- InP (F-43m), ordered alloy with aluminum at a site fraction x = 1/8 on the indium sublattice, F-43m In7AlP8 cell, zero net charge, (111)[11-2] shear deformation with all other strains free to relax: DFT-r2SCAN strain normal to the plane (at 1.4% shear strain) 0.0 %, strain normal to the plane (at 3.5% shear strain) 0.0 %, strain normal to the plane (at 7% shear strain) 0.0 %, strain normal to the plane (at 10.5% shear strain) 0.0 %, strain normal to the plane (at 14% shear strain) -0.1 %, strain normal to the plane (at 17.5% shear strain) -0.2 %